Simulation summary

[r2SCAN+rVV10] Bi2InTe3 (bismuth indium telluride) (space group #164): cell volume per atom = 33 Å³ per atom
[r²SCAN] Y2Fe3RhGe4 (yttrium iron rhodium germanide) (space group #72), (011) face: surface energy σ = 1.4 J m⁻²
[r2SCAN+rVV10] intermetallic V2FeCo (space group #225), (110) face: work function φ = 4.5 eV
[r²SCAN] Nb2Fe2YCa2NaO12 (space group #9), (100) face: surface energy σ = 1.2 J m⁻²
[r2SCAN+rVV10] ScMn3P3 (scandium manganese phosphide) (space group #11): cell volume per atom = 15 Å³ per atom
[HSE06 with spin-orbit coupling] InSn3Sb (indium tin antimonide) (space group #12): E_inv (HSE06, negative for inverted bands) = -0.53 eV
[r²SCAN] LiBaRuF6 (lithium barium ruthenium fluoride) (space group #14): ρ = 4.86 g cm⁻³, E_hull (compound itself excluded from the hull) = 45 meV/atom, cohesive energy of the solid = 4.64 eV/atom
[r²SCAN] RbScC2O6 (space group #15): formation energy per atom = -2.3 eV/atom
[r²SCAN] BaO (space group R-3): cell volume per atom = 30 Å³ per atom
[r²SCAN] tetragonal chromium monoboride (remark: the magnetic order is undecided): net spin moment = 0.0 μ_B/atom
[r2SCAN+U] TiGaIn3Fe6MnO18 (space group #34): ρ = 5.58 g cm⁻³, E_hull (compound itself excluded from the hull) = 63 meV/atom
[r2SCAN+rVV10] AuGaTiS4 (gold gallium titanium sulfide) (space group #14): formation energy per atom = -0.9 eV/atom
[r2SCAN+rVV10] Mn3SiSe5 (space group P21): net spin moment = 0.0 μ_B/atom
[HSE06] Mn4OF6 (space group #137): cell volume per atom = 12 Å³ per atom
[r²SCAN] TaN (space group P-62m): formation energy per atom = -1.4 eV/atom [observed: TaN (phase not stated): formation enthalpy = -58.2 kcal/mol (298 K)]
[r²SCAN] Co2TaO6 (cobalt tantalum oxide) (space group #162): ρ = 7.72 g cm⁻³, E_hull (compound itself excluded from the hull) = 51 meV/atom, cohesive energy of the solid = 5.72 eV/atom, DOS(EF) = 0.56 per eV per atom